Calculated properties

formula & symmetry & case & theory & result \\
\hline
Na3AgI3Br & Pm-3m & - & vdW-DF-cx & E$_{form}$ -1.4 eV/atom \\
Rh$_{2}$CdHg$_{3}$ & Cmmm & [010] axis strained by +3%, remaining dimensions unchanged & PET-OMat-S (machine-learned potential) & softest optical mode frequency at q = 0 (negative if unstable) 42.52 cm⁻¹ \\
HfCoZn & Cmcm & uniaxial strain ε = -0.75% along [100] & PBEsol+DMFT & largest long-lived d-shell local moment in the paramagnetic state 0.091 μB; largest instantaneous d-shell magnetic moment 1.394 μB; m*/m$_{band}$ 1.161 \\
VSn & P6/mmm & - & PET-OMAD-S (machine-learned potential) & E$_{form}$ -0.1 eV/atom \\